compound, system, functional, remark, isotropic ²⁷Al hyperfine coupling a [MHz], axial ²⁷Al hyperfine coupling b (A∥ = a + 2b) [MHz]
wurtzite AlN, "Ga atom occupying an Al lattice site neighboring a Hf atom occupying an Al lattice site (GaAl–HfAl), charge 0, spin 1/2, about C1 symmetry, nucleus: Al with 4 N at 1.87 to 1.90 Å, 5.33 Å from the atom with the most spin", DD-PBE0 on HSE06 geometries, the isotropic part lacks core polarization, 25.5, 1.24